## trigonal Sc2TeO6 (scandium tellurate) in P321, #150, calculated at 600 K
r²SCAN results
frequency below which heat is carried (50%): 64 cm-1
frequency below which heat is carried (90%): 157 cm-1

## perovskite strontium hafnium sulfide in Pnma, #62, free holes
HSE06 with spin–orbit coupling results
Seebeck coefficient at 300 K (doping 1e+18 per cm³): 454 μV/K
Seebeck coefficient at 300 K (doping 1e+19 per cm³): 265 μV/K
Seebeck coefficient at 300 K (doping 1e+20 per cm³): 110 μV/K
Seebeck coefficient at 300 K (doping 1e+21 per cm³): 46 μV/K

## CrTiAsO6 in P-31c, at 300 K
r2SCAN+U results
median free path (heat carriers): 72 nm
median speed (heat carriers): 4.4 km/s
median lifetime (heat carriers): 12 ps

## tetragonal Cu2GaBSe4 in I-4, #82
r²SCAN results
remark: without LO-TO splitting
highest zone-center phonon frequency: 532 cm⁻¹

## Zr3Si in P42/n
r²SCAN results
highest phonon frequency: 338 cm-1
mean phonon frequency: 183 cm-1
Debye temperature of the mean phonon frequency: 352 K
widest phonon gap: 101 cm-1
zero point energy: 34.1 meV/atom
isochoric specific heat at 298 K: 0.307 J/(g K)

## Sr3Al2MoO9 in P-3m1, at 300 K
r²SCAN results
cubic forces at classical thermal displacements percent of harmonic: 12
four phonon percent of heat carrying phonons scattering: 7
tunnelling percent of conductivity: 10

## Zr2TiPd4Sb4 in I-42m, at 600 K
r²SCAN results
frequency below which heat is carried in 100 nm grains (50%): 55 cm-1
frequency below which heat is carried in 100 nm grains (90%): 105 cm-1

## monoclinic Ba2MgGa2As4 in C2/m, #12
r2SCAN+rVV10 results
mean phonon frequency (Ba): 79 cm-1
mean phonon frequency (Mg): 178 cm-1
mean phonon frequency (Ga): 154 cm-1
mean phonon frequency (As): 141 cm-1

## tetragonal V4S9Br4 in P4/nmm, #129, calculated at 300 K
r2SCAN+rVV10 results
frequency below which heat is carried in 100 nm grains (50%): 41 cm-1
frequency below which heat is carried in 100 nm grains (90%): 104 cm-1

## C40 HfSn2
PBEsol with spin–orbit coupling results
plasma energy (a): 4.6 eV
plasma energy (c): 4.2 eV

## orthorhombic ordered BaTe0.2Se0.8 in Immm, #71
r2SCAN with spin–orbit coupling results
undoped Seebeck coefficient (900 K): -584 μV/K

## tetragonal NiCu3 in I4/mmm, #139
r²SCAN results
resistivity at 300 K (a): 2.6 μΩ cm
resistivity at 300 K (c): 2.1 μΩ cm
observed: Cu0.75Ni0.25 (alloy, Fm-3m): resistivity = 30.6 μΩ cm (polycrystal, 293 K, annealed, nominal composition)

## trigonal CaHfWO6 in P-31c, #163, calculated at 300 K
r²SCAN results
cubic forces at classical thermal displacements percent of harmonic: 14
four phonon percent of heat carrying phonons scattering: 6
tunnelling percent of conductivity: 9

## Cs2UO4 in I4/mmm, at 600 K
r²SCAN results
lattice thermal conductivity (a): 2.5 W/(m K)
lattice thermal conductivity (b): 2.5 W/(m K)
lattice thermal conductivity (c): 0.76 W/(m K)

## tetragonal KSb4F13 in I4/m, #87, free holes
HSE06 with spin–orbit coupling results
remark: The holes are so heavy that they may hop rather than move in bands, which the calculation assumes
Seebeck coefficient at 900 K (doping 1e+18 per cm³): 830 μV/K
Seebeck coefficient at 900 K (doping 1e+19 per cm³): 631 μV/K
Seebeck coefficient at 900 K (doping 1e+20 per cm³): 433 μV/K
Seebeck coefficient at 900 K (doping 1e+21 per cm³): 238 μV/K

## orthorhombic Sr2Sb2O5 in Pnma, #62
r²SCAN results
rms displacement along one axis at 0 K (Sr): 0.041 Å
rms displacement along one axis at 0 K (Sb): 0.037 Å
rms displacement along one axis at 0 K (O): 0.063 Å

## tetragonal BaLaCrO4 in I4mm, #107
r2SCAN+U results
rms displacement at 298 K (Ba, c): 0.060 Å
rms displacement at 298 K (Ba, perpendicular to c): 0.071 Å
rms displacement at 298 K (La, c): 0.061 Å
rms displacement at 298 K (La, perpendicular to c): 0.081 Å
rms displacement at 298 K (Cr, c): 0.065 Å
rms displacement at 298 K (Cr, perpendicular to c): 0.053 Å

## GeNb3S6 in P63/mcm
r²SCAN results
highest phonon frequency: 395 cm-1
mean phonon frequency: 244 cm-1
Debye temperature of the mean phonon frequency: 467 K
widest phonon gap: 56 cm-1
zero point energy: 45.3 meV/atom
isochoric specific heat at 298 K: 0.403 J/(g K)

## tetragonal Cu3PS4 (copper(I) tetrathiophosphate) in I-42m, #121, free holes
r2SCAN with spin–orbit coupling results
remark: The undoped crystal's own electrons and holes change the coefficient by 10 μV/K or more up to 10¹⁸ per cm³ at 900 K, and the second set's often at heavier doping and lower temperature too. Those values hang on the gap, and on giving electrons and holes the same relaxation time. r2SCAN usually makes a gap too narrow. HSE06 gives these bands a gap of 2.11 eV
Seebeck coefficient at 300 K (doping 1e+18 per cm³): 644 μV/K
Seebeck coefficient at 300 K (doping 1e+19 per cm³): 449 μV/K
Seebeck coefficient at 300 K (doping 1e+20 per cm³): 278 μV/K
Seebeck coefficient at 300 K (doping 1e+21 per cm³): 140 μV/K

## hexagonal Ca3C3Se in P-6m2, #187, conduction-band electrons
r2SCAN with spin–orbit coupling results
Seebeck coefficient at 900 K (doping 1e+18 per cm³): -773 μV/K
Seebeck coefficient at 900 K (doping 1e+19 per cm³): -579 μV/K
Seebeck coefficient at 900 K (doping 1e+20 per cm³): -380 μV/K
Seebeck coefficient at 900 K (doping 1e+21 per cm³): -181 μV/K

## CdC5ONH5Cl2 in C2/c, holes
HSE06 with spin–orbit coupling results
Seebeck coefficient at 900 K (doping 1e+18 per cm³): 756 μV/K
Seebeck coefficient at 900 K (doping 1e+19 per cm³): 558 μV/K
Seebeck coefficient at 900 K (doping 1e+20 per cm³): 359 μV/K
Seebeck coefficient at 900 K (doping 1e+21 per cm³): 150 μV/K

## alpha-zinc diphosphide
r²SCAN results
band edge's slope at 300 K (valence edge at a fixed lattice): 0.18 meV/K
band edge's zero point shift (valence edge at a fixed lattice): 33 meV
band edge's shift at 300 K (valence edge at a fixed lattice): 67 meV

## monoclinic Cu2HgSnSeS3 in Cm, #8
r²SCAN results
vibrational free energy (50 K): 29 meV/atom
vibrational free energy (100 K): 24 meV/atom
vibrational free energy (200 K): 1 meV/atom
vibrational free energy (298 K): -33 meV/atom
vibrational free energy (600 K): -178 meV/atom
vibrational free energy (1000 K): -430 meV/atom

## monoclinic Ti2NbC in C2/m, #12
r²SCAN results
plasma energy: 4.2 eV
root mean square Fermi speed: 0.35 ×10⁶ m/s
coupling weighted logarithmic mean phonon energy: 16 meV
coupling weighted root mean square phonon energy: 25 meV
lambda times mean square phonon energy: 410 meV²
phonon energy below which half of lambda lies: 15 meV